First-principles data

α-CdIn2Se4, at a temperature of 300 K | r²SCAN+rVV10 | median free path (heat carriers) 47 nm | median speed (heat carriers) 1.6 km/s | median lifetime (heat carriers) 26 ps
ordered Mg0.25Hg0.5Cd0.25Se (space group No. 121), at a temperature of 300 K | r²SCAN+rVV10 | median free path (heat carriers) 5.3 nm | median speed (heat carriers) 1.4 km/s | median lifetime (heat carriers) 3.5 ps
Co3(C2O4)(SeO3)2 (space group No. 12), at a temperature of 600 K | r²SCAN+U | median free path (heat carriers) 10 nm | median speed (heat carriers) 2.8 km/s | median lifetime (heat carriers) 3.2 ps
HfNF (space group No. 14), at a temperature of 300 K | r2SCAN | median free path (heat carriers) 7.7 nm | median speed (heat carriers) 3.3 km/s | median lifetime (heat carriers) 3.4 ps
ZnBe3Te4 (space group No. 215), at a temperature of 300 K | r2SCAN | median free path (heat carriers) 140 nm | median speed (heat carriers) 2.2 km/s | median lifetime (heat carriers) 52 ps
ZnCoFe4O8 (space group No. 216), at a temperature of 600 K | r²SCAN+U | median free path (heat carriers) 74 nm | median speed (heat carriers) 3.6 km/s | median lifetime (heat carriers) 19 ps
AgCu2PSe4 (space group I-42m), at 300 K | r2SCAN | median free path (heat carriers) 4.1 nm | median speed (heat carriers) 1.4 km/s | median lifetime (heat carriers) 2.8 ps
K4BeAs2 (space group No. 166), at a temperature of 300 K | r²SCAN+rVV10 | median free path (heat carriers) 14 nm | median speed (heat carriers) 1.9 km/s | median lifetime (heat carriers) 6.7 ps
ordered In0.5Ga0.5N (space group No. 122), at a temperature of 300 K | r2SCAN | median free path (heat carriers) 230 nm | median speed (heat carriers) 3.4 km/s | median lifetime (heat carriers) 65 ps
CuInW2O8 (space group No. 15), at a temperature of 600 K | r2SCAN | median free path (heat carriers) 7.6 nm | median speed (heat carriers) 2.3 km/s | median lifetime (heat carriers) 3.3 ps
Tl3AsS4 (space group No. 62), at a temperature of 300 K | r²SCAN+rVV10 | median free path (heat carriers) 9.2 nm | median speed (heat carriers) 0.98 km/s | median lifetime (heat carriers) 8.8 ps
AgMnCrS4 (space group No. 74), at a temperature of 600 K | r2SCAN | median free path (heat carriers) 22 nm | median speed (heat carriers) 2.2 km/s | median lifetime (heat carriers) 9.0 ps
calcite-type FeBO3 (space group R-3c), at 300 K | r²SCAN+U | median free path (heat carriers) 36 nm | median speed (heat carriers) 4.5 km/s | median lifetime (heat carriers) 7.2 ps
Nb3Se4 (space group No. 176), at a temperature of 300 K | r2SCAN | median free path (heat carriers) 37 nm | median speed (heat carriers) 2.3 km/s | median lifetime (heat carriers) 16 ps
m-HfO2, at a temperature of 300 K | r2SCAN | median free path (heat carriers) 38 nm | median speed (heat carriers) 2.9 km/s | median lifetime (heat carriers) 13 ps
ordered TiGe1.5Si0.5 (space group No. 51), at a temperature of 600 K | r2SCAN | median free path (heat carriers) 19 nm | median speed (heat carriers) 3.2 km/s | median lifetime (heat carriers) 5.3 ps
TlBS2 (space group No. 166), at a temperature of 300 K | r2SCAN | median free path (heat carriers) 3.2 nm | median speed (heat carriers) 1.5 km/s | median lifetime (heat carriers) 2.8 ps
RhRuF6 (space group No. 148), at a temperature of 300 K | r2SCAN | median free path (heat carriers) 51 nm | median speed (heat carriers) 3.6 km/s | median lifetime (heat carriers) 13 ps
beta-GaAlO3, at a temperature of 600 K | r2SCAN | median free path (heat carriers) 26 nm | median speed (heat carriers) 4.1 km/s | median lifetime (heat carriers) 5.7 ps
Mg2BN2Cl (space group No. 61), at a temperature of 300 K | r2SCAN | median free path (heat carriers) 22 nm | median speed (heat carriers) 3.4 km/s | median lifetime (heat carriers) 6.3 ps
Sc4SbN3 (space group No. 194), at a temperature of 300 K | r2SCAN | median free path (heat carriers) 17 nm | median speed (heat carriers) 2.9 km/s | median lifetime (heat carriers) 5.7 ps
NiPdO3 (space group No. 148), at a temperature of 600 K | r²SCAN+U | median free path (heat carriers) 41 nm | median speed (heat carriers) 3.4 km/s | median lifetime (heat carriers) 9.9 ps
hexagonal CsNiF3 (space group P63/mmc), at 300 K | r²SCAN+U | median free path (heat carriers) 15 nm | median speed (heat carriers) 4.6 km/s | median lifetime (heat carriers) 3.4 ps
BiRhO3 (space group No. 161), at a temperature of 300 K | r2SCAN | median free path (heat carriers) 89 nm | median speed (heat carriers) 2.4 km/s | median lifetime (heat carriers) 34 ps